Simulation summary

1. Fe3CoPdNi (Amm2): SevenNet-l3i5 (machine-learned potential) incompressibility 179 GPa
2. Ta2NbSi6 (C222): PBE incompressibility 182 GPa
3. Hf2ZrS2Se4 (Cm): SevenNet-0+D3(BJ) (machine-learned potential) incompressibility 37 GPa
4. In2TaSbO8 (Cm): SevenNet-0+D3(BJ) (machine-learned potential) incompressibility 93 GPa
5. Ga5P2As3 (Imm2): PBEsol incompressibility 75 GPa
6. In4AsP2Sb (P-42m): r²SCAN incompressibility 58 GPa
7. PbSnSSe (R3m): PBEsol incompressibility 55 GPa
8. Sc2OSSe (P63mc): PBEsol incompressibility 95 GPa
9. KAuO2 (P21/c): SevenNet-l3i5+D3(BJ) (machine-learned potential) incompressibility 58 GPa
10. SnGe3Se2Te2 (Pm): PBE incompressibility 33 GPa
11. Cd2Zn2TeSe3 (R3m): MACE-MPA-0+D3(BJ) (machine-learned potential) incompressibility 48 GPa
12. PdNiGe2 (Pmm2): PET-OMat-S (machine-learned potential) incompressibility 122 GPa
13. MgZnIn4S8 (F-43m): PBE incompressibility 66 GPa
14. Pd (Fm-3m): EAM (force field) incompressibility 195 GPa; vs experimental value: bulk modulus 180 GPa (fcc)
15. Sn2GeSiO8 (Imm2): MACE-MPA-0 (machine-learned potential) incompressibility 191 GPa
16. Li5CdAg6Sn4 (Fmm2): PET-MAD-S 1.6 (machine-learned potential) incompressibility 54 GPa